Crystal & Symmetry & System & Functional & Remark & Result \\
\hline
A15 Nb$_{3}$Sn & - & Cu$_{Nb}$ center, 1-in-24 replacement & PBEsol & - & density of states within about 0.4 eV of the Fermi energy 0.964 states/eV per atom \\
ZrSnS4 & Imma & - & optB88-vdW & - & Hill-averaged shear modulus G$_{H}$ 24.28 GPa; Young's modulus E in the Hill approximation 60.72 GPa; polycrystalline Poisson's ratio ν (Hill average) 0.251; longitudinal acoustic velocity (polycrystalline average) 4.333 km/s; polycrystalline transverse sound velocity 2.500 km/s; elastic Debye temperature θ$_{D}$ 286.1 K \\
Zr$_{3}$Rh$_{2}$AuAl$_{3}$ & P$\bar{6}$2m & (10$\bar{1}$0) surface plane, 18.8-Å-thick slab & WC & - & vacuum work function 3.54 eV \\
Ca$_{2}$MgSbBi & Cmc2$_{1}$ & - & r2SCAN+SOC & - & calculated E$_{gap}$ 0.33 eV \\
MgFe$_{2}$O$_{4}$ & P2/m & Ru$_{Fe}$ center, 1-in-8 replacement & r2SCAN & - & calculated largest gap near E$_{F}$ 0.739 eV; calculated occupied-unoccupied gap 0.739 eV \\
BeZnS$_{2}$ & Cm & (11$\bar{2}$0) surface plane, 7.2-Å-thick slab & HSEsol & - & calculated minimum vertical band gap 4.350 eV \\
BaTiS$_{4}$ & C2/c & - & optB86b-vdW & doubtful: it includes the strain energy of another functional's geometry & heat of formation -1.48 eV/atom \\
beta-Ti$_{3}$Au & Pm$\bar{3}$n & Cu$_{Ti}$ center, 1-in-24 replacement & HSE06 & - & density of states within about 0.4 eV of the Fermi energy 0.637 states/eV per atom \\
HgZn$_{4}$S$_{4}$Se & Cm & V$_{S}^{×}$ center (site 1 of 4), 30-atom supercell, elemental reference states & PBEsol & - & formation energy E$_{f}$ 3.62 eV \\
alpha-Sn & - & Li$_{Sn}$ center, 1-in-32 replacement & PBEsol & doubtful & substitutional energy 1.10 eV \\
Ca$_{6}$Pd$_{5}$Ag & - & thin (010)-oriented layer, film thickness ~15 Å, {110}-oriented with respect to the parent cubic axes, Sr in place of the outermost Ca & r2SCAN & - & density of states within about 0.2 eV of the Fermi energy 0.293 states/eV per atom \\
Cu2ZrS3 & C2/m & (001) surface, 6.4 Å film & BEEF-vdW & - & E$_{vac}$ − E$_{VBM}$ 4.83 eV \\
HfCo6Zn5 & Cmmm & (010) surface, 12.2 Å film & HSE06 & doubtful: it includes the strain energy of another functional's geometry & surface energy per unit area 1.93 J/m^2 \\
BiSbSeTe2 & Cm & sheet, 2 layers & r2SCAN+D3(BJ) & - & average nearest-neighbour interatomic distance 2.959 angstrom; vertical distance between the top and bottom atoms 17.57 angstrom; average interlayer spacing 10.19 angstrom \\
Y2NiGe6 & Pm & Hf substituting for Y (10-fold site), 1 in 8 & LDA & doubtful: it includes the strain energy of another functional's geometry & substitutional energy 0.91 eV \\
CuMnBiSe$_{3}$ & P2$_{1}$/m & - & HSE06 & not the ground state & calculated E$_{gap}$ 0.77 eV \\
HgGaTeI & P3m1 & - & r2SCAN+D3(BJ) & - & volume per atom 33.3 Å^3/atom \\
PdNi$_{2}$Au$_{3}$Sn$_{6}$ & P$\bar{3}$m1 & (10$\bar{1}$0) surface plane, 7.1-Å-thick slab & PBEsol & - & density of states within about 0.2 eV of the Fermi energy 0.541 states/eV per atom \\
Sr$_{2}$ZnP$_{2}$ & Ibam & - & MACE-MPA-0 (machine-learned potential) & - & volume per atom 25.4 Å^3/atom \\
SrAc2S2H4 & I4/mmm & (100) surface, 4.2 Å film & vdW-DF-cx & - & electron affinity χ 2.15 eV \\
Mn$_{2}$Fe$_{5}$ & P$\bar{1}$ & (001) surface plane, 12.3-Å-thick slab & PBEsol & - & surface energy per unit area 3.13 J/m^2 \\
Y2Ta2C3 & C2/m & (001) surface, 10.9 Å film & r2SCAN+D3(BJ) & - & vacuum work function 3.91 eV \\
Y$_{5}$HfN$_{6}$ & C2/m & - & PET-OMAD-S (machine-learned potential) & - & minimum optical phonon frequency ω$_{min}$ at the Γ point (imaginary modes negative) 129.8 cm⁻¹ \\
TaS2 & R-3m & Zn substituting for Ta, 12.5% Zn & rev-vdW-DF2 & doubtful & density of states within about 0.4 eV of the Fermi energy 0.376 states/eV per atom \\